Compound	Case	Theory	Remark	Quadrupole coupling C_Q of ⁷¹Ga [MHz]
InGaZnO4 in the amorphous phase	Ga atom (bonded to 4 O; 3.71 Å from the defect) at interstitial H (charge +1; as a hydroxyl; nearest metals Zn at 2.2 Å, Ga at 2.3 Å, In at 2.4 Å, In at 2.6 Å and Zn at 2.7 Å)	HSE06 on r2SCAN geometries	such values missed their lab check; a learned potential made the glass	19.7